Q: What does r2SCAN give for the point defect Gd_Si in diamond cubic silicon (Fd3̄m, cubic)?
A: The nearest-neighbor Gd-Si distance (charge state +1) is 2.70 angstrom, the displacement of Gd from the lattice site in charge state +1 is 1.07 angstrom, the nearest-neighbor Gd-Si distance (charge state 0) is 2.71 angstrom, the displacement of Gd from the lattice site in charge state 0 is 1.03 angstrom, the nearest-neighbor Gd-Si distance (charge state -1) is 2.72 angstrom and the displacement of Gd from the lattice site in charge state -1 is 1.01 angstrom.